DFT results

With r2SCAN, we obtain for tetragonal CdZr (P4/nmm) a ρab (phonon-limited, 300 K) of 27.02 μΩ cm, a ρc (phonon-limited, 300 K) of 41.14 μΩ cm, an electron-phonon mass enhancement parameter λ of 0.678 and an average distance an electron travels between collisions at 300 K of 6.565 nm.